Simulation summary

According to PBE0-D3(BJ)/SMD//B3LYP-D4, aqueous-phase Y–O bond breaking by the HF2⁻ anion in yttrium silicate modeled by the Y(OH)2(H2O)-OSi(OH)3 cluster (3 additional explicit water molecules, 1 M etchant, pathway in which the metal first binds the incoming group) (remark: this method missed its lab check; the metal has fewer neighbors than in many solids, so may react far more easily than its film; the metal may hold too few waters; ωB97M-V's barriers on metals are below measured ones; forms with a further bridge, which can be much lower, were left out) has a Gibbs energy barrier at 25 °C (largest rise from the reactants or any minimum reached first) of 32.6 kJ/mol and a log10 of the Eyring rate per bond in s⁻¹ (25 °C, 1 mol/L of etchant) of 7.1.
According to B3LYP-D4/C-PCM, the intermediate in the aqueous cleavage of the Y-O bond of Y(OH)2(H2O)-OSi(OH)3 (a cluster model of a silicate of Y) by H2O2 (keeping its O-O bond) (3 further explicit waters, etchant at 1 mol/L, a path on which the metal first binds the new group; at this point: with the bond whole and a new group other than water on the metal) has a Y-O distance (bond to the leaving group) of 2.273 Å.
At the PBE0-D3(BJ)//ωB97X-D3(BJ) level, the gas-phase dissociation W(C2Me2)(CO)5 → W(C2Me2)(CO)4 + CO (C2Me2: 2-butyne) (remark: not checked against measurements) shows a bond dissociation energy at 0 K of 0.87 eV.
According to transition-state theory on rev-vdW-DF2//r²SCAN+rVV10, the etch step (*Ge)2(*GeH)Si(OH) + H2O(g) → (*Ge)(*GeH)Si(OH)2 + *GeH (H2O breaking the Si-Ge back bond) on Si0.5Ge0.5(100), with OH on each dimer's Si and H on its Ge, on alternate sides of the row (at the Si that starts bonded to O at 1.66, Ge at 2.38, Ge at 2.39 and Ge at 2.46 Å, whose 2.39 Å bond breaks, 1.22 nm² cell) (remark: r2SCAN+rVV10 missed its lab check on barriers; one random arrangement of the alloy) has a log10 of the rate of crossing the barrier in s⁻¹ (from the gas at 1 Torr, per free site, 25 °C) of -12.5, a log10 of the rate of crossing the barrier in s⁻¹ (from the gas at 1 Torr, per free site, 250 °C) of -6.5, a log10 of the rate of crossing the barrier in s⁻¹ (from the gas at 1 Torr, per free site, 600 °C) of -3.3, a log10 of the rate constant of crossing the barrier in s⁻¹ (from the adsorbed state, 25 °C) of -11.5, a log10 of the rate constant of crossing the barrier in s⁻¹ (from the adsorbed state, 250 °C) of -1.6 and a log10 of the rate constant of crossing the barrier in s⁻¹ (from the adsorbed state, 600 °C) of 3.6.
At the DD-PBE0 on HSE06 geometries level, W on Hf's site next to interstitial H in monoclinic HfO2 (space group P21/c) (charge -1, spin 1, about C1 symmetry, nucleus: O with 3 Hf at 2.15 to 2.19 Å and 1 W at 2.28 Å, 2.28 Å from the atom with the most spin) shows an isotropic ¹⁷O hyperfine coupling a of -7.67 MHz, an axial ¹⁷O hyperfine coupling b (A∥ = a + 2b) of -2.68 MHz, a quadrupole coupling eQVzz/h of ¹⁷O of -0.51 MHz and a net spin on the atom (in its Voronoi cell) of 0.058 electrons.
According to HSE06 ΔSCF on r²SCAN+rVV10 geometries, a C atom (in C12H34HfN4; bonded to 3 H and N; C-N 1.48 Å; one of 3 alike) of reacted Hf(NEtMe)4 (turned into C12H34HfN4 (with H2 from the slab, on O)) on OH-terminated α-cristobalite SiO2(101) bearing 4.9 single Si–OH groups per square nanometer (θ = 0.61 nm⁻²) (remark: not checked against measurements; other products may be lower) has a core-level C 1s binding-energy shift (relative to C bonded to 3 H and N in gaseous Hf(NEtMe)4, a mean over 4 such atoms) of 0.67 eV.
According to ωB97M-V/C-PCM//B3LYP-D4, the aqueous cleavage of the Ge-Si bond of Ge(OH)2-Si on an edge of a ten-atom cage cut from silicon and capped with H, as on a (100) face, with Si elsewhere (a cluster model of SiGe) by HF (3 extra explicit H2O, [etchant] = 1 M, associative pathway) (remark: this method missed its lab check; no saddle was found, so a constrained structure stands in for it) has a Gibbs energy of the second transition state relative to the separated reactants (Ge-Si breaks, 25 °C) of 133.8 kJ/mol.
According to transition-state theory on r²SCAN+rVV10, the reaction H(g) + F* → HF(g) (abstraction by a radical) at a surface Si atom on Si(111) surface covered with adsorbed fluorine (1.15 nm² surface cell) (remark: this method missed its lab check on barriers) has a log10 of the rate of crossing the barrier in s⁻¹ (from the gas at 1 Torr, per free site, 400 °C) of 0.9, a log10 of the rate of crossing the barrier in s⁻¹ (from the gas at 1 Torr, per free site, 600 °C) of 2.4, a log10 of the rate of crossing the barrier in s⁻¹ (from the gas at 1 Torr, per free site, 800 °C) of 3.3 and a log10 of the rate of crossing the barrier in s⁻¹ (from the gas at 1 Torr, per free site, 1000 °C) of 4.0.